crystal & case & functional & remark & segregation energy from a substitutional site in bulk MoSi2 (negative if bound) (most stable site) [eV] \\
\hline
P substituting for Si at the (103)[010] symmetric tilt grain boundary in C11b MoSi2 & one solute atom per 0.99 nm² & r²SCAN & not checked against measurements & 0.01 \\